Pb$_{3}$HgS$_{4}$ in P$\bar{4}$3m by r2SCAN (remark: doubtful: the gap is so narrow that the bands may be inverted) -> average electron effective mass 0.25 m_e
GaAl$_{3}$Sc$_{4}$O$_{12}$ in P$\bar{1}$ by PBEsol -> average electron effective mass 3.38 m_e
Cs4SiGeS6 in Cm by LDA -> average electron effective mass 1.96 m_e
Cs2Na3AgF6 in C2 by PBEsol+D3(BJ) -> average electron effective mass 0.55 m_e
SnZnAg$_{2}$S$_{2}$Se$_{2}$ in Fmm2 by EV93 -> average electron effective mass 0.12 m_e
InZnTlI$_{2}$Br$_{4}$ in C2 by rev-vdW-DF2 -> average electron effective mass 0.88 m_e
In4GaP5 in Imm2 by PBEsol -> average electron effective mass 0.06 m_e
MgSc2SnN4 in I-42m by N12 -> average electron effective mass 0.36 m_e
SnGeS$_{2}$ in Cm by r2SCAN (remark: doubtful: it relaxed to a cell whose proportions differ from the given one's by over 8%) -> average electron effective mass 0.25 m_e
NbAgKRbO$_{4}$ in I$\bar{4}$ by r2SCAN+D3(BJ)-ATM -> average electron effective mass 0.65 m_e
SnAlAgTe$_{4}$ in I$\bar{4}$ by PBEsol -> average electron effective mass 0.32 m_e
YTeBr in Pmmn by r2SCAN+D3(BJ) -> average electron effective mass 1.08 m_e
K$_{4}$SeS$_{3}$ in P3m1 by r2SCAN+D3(BJ) -> average electron effective mass 0.66 m_e
LuSrBaAsO$_{6}$ in F$\bar{4}$3m by AM05 -> average electron effective mass 0.36 m_e
AgLi$_{2}$SO$_{4}$F in P$\bar{4}$2m by r2SCAN -> average electron effective mass 0.54 m_e
ordered K1.5Rb0.5AgBi in Pm by r2SCAN+rVV10 -> average electron effective mass 0.19 m_e
half-Heusler RuZrTe by PBEsol -> average electron effective mass 0.41 m_e
Li$_{2}$CsSbBr$_{6}$ in R$\bar{3}$ by WC -> average electron effective mass 0.76 m_e
HfLi$_{2}$K$_{2}$Se$_{4}$ in C2/m by PBEsol (remark: doubtful) -> average electron effective mass 0.40 m_e
TlScGeI$_{6}$ in P312 by LDA (remark: doubtful) -> average electron effective mass 1.81 m_e
ScRbC$_{2}$O$_{6}$ in R$\bar{3}$ by r2SCAN+D3(BJ) -> average electron effective mass 1.10 m_e
RbMg4P2As in P4/mmm by r2SCAN -> average electron effective mass 0.38 m_e
LaHCl$_{2}$ in R3m by r2SCAN+D3(BJ) -> average electron effective mass 3.42 m_e
KNa2As in Fm-3m by LDA -> average electron effective mass 0.08 m_e
yttrium(III) selenide in R$\bar{3}$c by PBEsol -> average electron effective mass 0.82 m_e
LiNa$_{3}$Te$_{2}$ in P$\bar{4}$m2 by LDA (VWN) -> average electron effective mass 0.21 m_e
Rb2SeCl4I2 in I4/mmm by r2SCAN -> average electron effective mass 0.37 m_e
Pb$_{2}$AcNaSe$_{4}$ in I4/mmm by PBEsol -> average electron effective mass 0.13 m_e
Cs2PdTe2 in Immm by PBEsol -> average electron effective mass 0.62 m_e
Sr4BaS5 in I4/mmm by HSE06 -> average electron effective mass 0.44 m_e
YLuPBiO$_{8}$ in I$\bar{4}$m2 by r2SCAN -> average electron effective mass 0.64 m_e
Rb2PdF3Cl in Amm2 by WC (remark: doubtful) -> average electron effective mass 2.28 m_e